Computed values

Within HSE06, orthorhombic LiCdVO₄ (lithium cadmium vanadium oxide) [Cmcm] is found to have a computed energy gap of 4.46 eV.
Within r2SCAN, K2Li2Th3P4 [P3m1] is found to have a computed energy gap of 0.00 eV.